Computed values

| Crystal | Case | Functional | Remark | Log10 of the Eyring rate per bond in s⁻¹ (80 °C, 1 mol/L of etchant) |
|---|---|---|---|---|
| HF-promoted aqueous Si–Cl hydrolysis in SiH(SiH3)2–Cl (a model cluster for Si after halogen etching) | 3 further explicit waters, etchant at 1 mol/L, associative path | ωB97M-V/C-PCM//B3LYP-D4 | this method missed its lab check; the change with temperature is unreliable; rough, as its top isn't a saddle | 5.3 |